Simulation summary

1. Sn5SSe4 (100) in C2/m, No. 12, 12.1-Å-thick slab: MS-PBEl (remark: doubtful: it includes the strain energy of another functional's geometry) γ_surf 0.10 J m-2
2. Ag2Al in P4/nmm, (100) surface, 4.3 Å film: HSE (remark: doubtful: it includes the strain energy of another functional's geometry) γ_surf 0.91 J m-2
3. MnP-type ZrTe (110), 5.0-Å-thick slab: HSE calculated bandgap 0.00 eV
4. ZnHgMgS3 (100) in Imm2, No. 44, 7.9-Å-thick slab: HSE12s valence band maximum below the vacuum level 6.46 eV